Ba-doped polar orthorhombic ZrO2 (Pca2₁) with Ba on 3.12% of cation sites and charge-compensating vacancies on 1.56% of O sites, (001) film at +2% biaxial strain, one quasi-random Zr31BaO63 cell, uniform polarization reversal through the tetragonal structure / PBEsol (remark: not checked against measurements; the tetragonal structure is no minimum here, so the path may pass by others) / polarization switching barrier 36.4 meV per formula unit / energy of the polarization-reversed state with respect to the starting state, for a fixed dopant arrangement 31.7 meV per formula unit / spontaneous polarization Ps (half the switched charge along c) 41.0 μC cm⁻²
sapphire (Al2O3), substitutional Fe on the Al site (FeAl), charge 0, spin 5/2, about C3 symmetry, nucleus: Fe with 6 O at 1.92 to 2.07 Å, part of the defect and with the most spin / PBEsol on HSE06 geometries / spin density integrated over the atom's Voronoi cell 4.040 electrons